Calculated properties

We ran PET-OMat-S (machine-learned potential) on W4AlS8 in F-43m and found that its bulk elastic modulus is 92 GPa.
When LiCoO2 in P63mc is calculated with PET-OMat-S (machine-learned potential), the energy difference ΔE with respect to the R-3m phase is 13.28 meV atom⁻¹.